Calculated properties

| Crystal | Case | Functional | Defect formation energy [eV] |
|---|---|---|---|
| macedonite (lead titanium oxide) | neutral oxygen monovacancy (next to 1 Ti), 30-atom cell, from the pure elements | DFT-PBEsol | 5.01 |